First-principles data

formula	system	method	remark	result
aqueous reaction Sn(OH)3-OSi(OH)3 + F⁻ (Sn–O cleavage, Sn silicate cluster model)	3 further explicit waters, etchant at 1 mol/L, a path on which the metal first binds the new group	r2SCAN-D4/SMD//B3LYP-D4	this method missed its lab check; includes the metal's uptake of water; the metal may hold too few waters; forms with a further bridge, which can be much lower, were left out	free energy of the pre-reaction complex with respect to the isolated reactants at 25 °C -68.7 kJ/mol
(101) α-cristobalite SiO2 bearing 4.9 NH2 groups per nm²	etch step (*O)SiF3 + H2O(g) → *OH + SiF3(OH)(g) (H2O breaking the last Si-O back bond; once the site has reacted with 2 HF), 1.63 nm² cell	RPBE//r2SCAN+rVV10	r2SCAN+rVV10 missed its lab check on barriers; the surface is metastable, as it has a lower form	E_act (adsorbed reactants → TS) 1.14 eV; saddle-point energy relative to the separated-reactant asymptote 1.20 eV; reverse barrier height measured from the adsorbed product state 1.39 eV; overall activation barrier including desorption (largest uphill energy difference from any state to a later one) 1.20 eV
Si vacancy near the Si2N2O/Si(001) interface	3.5 Å into the Si from interface 1	HISS	one site in one model; a broken-symmetry spin state; the same calculation in HSE06 missed its lab check	(+1/0) charge transition level above the Si VBM 0.14 eV
the reaction Ir(EtCp)(cod)* → Ir(cyclo[C(CHCH3)CHCHCHCH])(cod)* + H* on Ir(211) precovered with 7.7 NH per nm²	1.82 nm² cell, cod: 1,5-cyclooctadiene	optB88-vdW//rev-vdW-DF2	the same calculation in rev-vdW-DF2 missed its lab check on clean surfaces' barriers; the clean surface was searched harder than the layer; it binds differently on the clean surface	change in transition-state energy from the clean surface, with both energies relative to the gas 3.56 eV